Calculated properties

[rev-vdW-DF2//r2SCAN+rVV10] amorphous Si3N4 with 4.3 NH2 and 4.3 NH per nm², reaction [C5HF6O2]* + HfCp(NMe2)3 → NMe2* + [C5HF6O2]Hf(C5H5)(NMe2)2 (HfCp(NMe2)3 = (cyclopentadienyl)tris(dimethylamido)hafnium) at a full inhibitor layer of hexafluoroacetylacetone (enol) (bound by Hhfac + NH2* → C5HO2F6* + NH3; 1.7 per nm²), 1.16 nm² cell (remark: not checked against measurements; its edge-sharing tetrahedra may be unusually reactive; one patch of a glass that a learned potential made; the slab has a lower form): ΔE_rxn (separated reactants → adsorbed products) = -0.74 eV, energy of the separated products relative to the separated reactants = -0.71 eV
[r2SCAN + transition-state theory with a kT/h prefactor] near-interface C dangling bond backed by three Si, Al2O3 on 4H-SiC(0001), 1.0 Å into the 4H-SiC from interface 2, the C face, (000-1), of 4H-SiC against Al2O3, total charge 0, reaction: C-H → bare C + H in a nearby bond (remark: one path at one site in one model; the products have a lower arrangement; the same calculation in HSE06 missed its lab check): log10 k_−1 (k_−1 in s⁻¹, reverse step, ZPE-corrected) at 125 °C = -2.7, log10 k_−1 (k_−1 in s⁻¹, reverse step, ZPE-corrected) at 400 °C = 3.9
[r2SCAN+rVV10] ZrO2:Sr (Pca2₁, 3.12% cation-site substitution, 1.56% of O sites vacant for charge balance), film orientation (001), +2% biaxial strain, Zr31SrO63 simulation cell, one quasi-random structure: ECN of Sr = 6.4, average bond length l_av of Sr = 2.464 angstrom, ECN of Zr = 6.5, average bond length l_av of Zr = 2.153 angstrom, ECN of O = 3.3, average bond length l_av of O = 2.155 angstrom
[RPBE//rev-vdW-DF2] SiI3/Mo(321) (remark: the same calculation in rev-vdW-DF2 missed its lab check; some starts fell apart, so it may be short-lived): ΔE_f (vs. HI(g), SiH4(g), H2(g)) = -3.11 eV
[LAK on r2SCAN geometries] amorphous InGaZnO4 of low density (4.75 g/cm³), O atom (bonded to 1 In, 1 Ga and 1 Zn at 1.85 to 2.19 Å), defect-free, quenched sample 1 (remark: such values missed their lab check; a learned potential made the glass): C_Q(¹⁷O) = 4.47 MHz
[RPBE//rev-vdW-DF2] reaction W((CH3)3CN)(N(CH3)2)2* → W((CH3)3CN)(N(CH3)2)* + N(CH3)2* on W(110): activation barrier relative to the adsorbed reactant = 1.02 eV
[scalar-relativistic MP2] aluminum–selenium neutral-atom pair in isolation, collision: head-on, energy: CM frame, electronic state: lowest found (remark: not checked against measurements): closest-approach distance at 1 eV = 1.649 angstrom, closest-approach distance at 3 eV = 1.586 angstrom, closest-approach distance at 10 eV = 1.440 angstrom, closest-approach distance at 30 eV = 1.223 angstrom, closest-approach distance at 100 eV = 0.930 angstrom, closest-approach distance at 300 eV = 0.700 angstrom
[DFT (LDA)] polar orthorhombic (Pca21) ZrO2 with Ti on 12.5% of the cation sites, film orientation (001), 0% biaxial strain, Zr28Ti4O64 simulation cell, one quasi-random structure (remark: not checked against measurements): computed VBM–CBM gap (counting any defect levels) = 2.96 eV
[DFT-r2SCAN] CsCl-type NiAl(110) / 6 atomic planes of Ta-terminated anti-CdI2-type Ta2N(0001) / CsCl-type NiAl(110) junction, stacking sequence from the bottom, 8:11:8 surface-cell match, coherency strain at most 3.2%, relative azimuthal rotation of close-packed rows between neighbours 8° then 8° (remark: an idealized interface): interlayer distance between the lower NiAl and Ta2N = 2.29 angstrom, closest Al-N approach between the lower NiAl and the Ta2N = 3.62 angstrom, closest Al-Ta approach between the lower NiAl and the Ta2N = 2.63 angstrom, closest Ni-N approach between the lower NiAl and the Ta2N = 3.44 angstrom, closest Ni-Ta approach between the lower NiAl and the Ta2N = 2.50 angstrom
[ωB97M-V//ωB97X-D3(BJ)] Ag⁻ + N2 dissociation channel of gaseous Ag(N2)⁻ (remark: not checked against measurements): dissociation energy D_0 = 0.03 eV
[G0W0@r2SCAN + r2SCAN relaxation energies] alpha-Al2O3, silver substitutional on aluminum (AgAl) (remark: less sure for a partly filled d or f shell; the host's gap may be too narrow; not converged with the cell's size; not checked against measurements): double donor level (+2/+1) above E_v = 1.46 eV, double acceptor level (-1/-2) above E_v = 4.38 eV
[r2SCAN-D4/SMD//B3LYP-D4] aqueous Si(GeH3)2F-GeH3 + HF reaction (Si–Ge cleavage, SiGe cluster model), plus 3 explicit H2O, etchant conc. 1 M, proceeding associatively (remark: this method missed its lab check; the change with temperature is unreliable; ωB97M-V's barriers for Ge and SiGe are far above those from measured etch rates): log10 of the Eyring rate constant per bond (s⁻¹) at 80 °C and 1 M etchant = 0.2
[RPBE//r2SCAN+rVV10] RuAl (110) surface, bare before adsorption, with 8.0 × 10¹⁴ F atoms/cm² adsorbed, removal of one surface atom as RuF5(g), lateral cell area of 1.00 nm² (remark: not checked against measurements; a rebuilt layer, which a real surface needn't reach; an upper bound; its electronic state is in doubt; r2SCAN+rVV10's magnetism here may be an artefact): removal energy at the easiest site found, with any ligands taken from the surface = 12.41 eV
[DD-r2SCAN] low quartz (SiO2), hafnium–vacancy complex (HfSi–VO), total magnetic moment 0 μB for q = 0 and 1 μB for q = -1 (remark: the same atoms are lower as another defect; such values missed their lab check): vertical emission energy for radiative capture of an electron by the defect in charge state 0 = 0.71 eV, vertical optical transition energy for electron ionization at q = -1 = 2.89 eV, vertical PL energy, valence band hole captured by the defect at q = -1 = 7.69 eV, vertical absorption energy for exciting a valence band electron to the defect at charge 0 = 9.87 eV
[DFT-HSE06] zinc-blende Si0.5Ge0.5, yttrium substitutional on silicon (YSi), ordered-alloy cell, N↑ − N↓ equivalent to 1 μB with defect charge 0 and 0 μB with defect charge -1 (remark: such values missed their lab check): relaxation energy in charge state 0, from the equilibrium geometry of charge state -1 = 0.17 eV, Huang–Rhys factor for lattice relaxation after the charge-state change -1 → 0, evaluated in charge state 0 = 21, ħΩ (charge 0, 0/-1 configuration coordinate) = 8 meV, relaxation energy in charge state -1, from the equilibrium geometry of charge state 0 = 0.17 eV, Huang–Rhys factor for lattice relaxation after the charge-state change 0 → -1, evaluated in charge state -1 = 15, ħΩ (charge -1, 0/-1 configuration coordinate) = 11 meV
[ωB97X-D3(BJ)] gaseous TaCl4(NHtBu)⁻, doublet, anion of: (tert-butylamido)tetrachlorotantalum: most positive spin population of an individual chlorine atom from Hirshfeld analysis = 0.07, Hirshfeld spin population on the tert-butylamido ligand = 0.07
[PBEsol on rescaled r2SCAN geometries] NbAs (space group I41md), suspended (001)-oriented film, 1.18 nm in thickness,, 8-atomic-layer slab, asymmetric termination, ordered Cl adsorption on the Nb-terminated top side at a coverage of 8.3 × 10¹⁴ atoms/cm² (remark: not checked against measurements): adsorption energy per Cl atom relative to ½ Cl2 (negative = bound, no ZPE) = -3.32 eV
[dielectric-dependent range-separated hybrid r2SCAN] Mg on W's site in free-standing monolayer 2H-WS2 (remark: such values missed their lab check): double acceptor level (-1/-2) above E_v = 2.56 eV, double acceptor level (-1/-2) below E_c = 0.37 eV, vacuum-aligned ε(-1/-2) = -3.87 eV
[ωB97M-V//ωB97X-D3(BJ)] gaseous Ni(CO)3(py), name: tricarbonyl(pyridine)nickel: nickel 3d content of the orbital vacated by vertical electron removal = 75 %, carbon 2p content of the orbital vacated by vertical electron removal = 11 %, oxygen 2p content of the orbital vacated by vertical electron removal = 5 %, carbon 2s content of the orbital vacated by vertical electron removal = 5 %, r_rms (ionized orbital, vertical ionization) = 1.3 angstrom
[r2SCAN+rVV10] HCl on hydroxylated rutile SnO2 (110) with 4.7 on-top OH and 4.7 bridging OH groups per nm², molecular adsorption, coverage 0.78 nm⁻² (remark: at best metastable, as a reacted form is lower in r2SCAN+rVV10): Bader charge on the adsorbate (net, positive for electron loss) = -0.09 e, ΔE_vac on adsorption = 0.55 eV
[r2SCAN+rVV10//rev-vdW-DF2] the reaction PH* → H* + P* on Si-terminated NiSi2(111) (remark: the same calculation in rev-vdW-DF2 missed its lab check): activation barrier relative to the adsorbed reactant = 0.16 eV
[DD-r2SCAN] diamond cubic Si (space group Fd-3m), substitutional niobium (NbSi), total magnetic moment 1 μB for q = 0 and 2 μB for q = -1 (remark: such values missed their lab check): vertical emission energy for radiative capture of an electron by the defect in charge state 0 = 0.53 eV, vertical optical transition energy for electron ionization at q = -1 = 0.60 eV, vertical PL energy, valence band hole captured by the defect at q = -1 = 0.55 eV, vertical absorption energy for exciting a valence band electron to the defect at charge 0 = 0.61 eV
[r2SCAN+rVV10] bare Rh(111) surface, S atom (bonded to 2 H, and to 2 Rh of the surface) of intact adsorbed H2S, at a coverage of 1.01/nm² (remark: at best metastable, as a reacted form is lower): sulfur–hydrogen bond length = 1.36 angstrom, interatomic distance of the S-Rh bond (adsorbate to substrate) = 2.25 angstrom, vertical distance above the highest heavy atom of the adsorbate-free surface = 1.9 angstrom
[ωB97M-V/SMD//B3LYP-D4] the aqueous cleavage of the Si-Br bond of SiH3-Br by water (helped by HF), 3 further explicit waters, etchant at 1 mol/L, associative path (remark: this method missed its lab check; no saddle was found, so a constrained structure stands in for it): free energy of the Si–O bond-forming transition state TS1 relative to the isolated reactants at 25 °C = 30.0 kJ/mol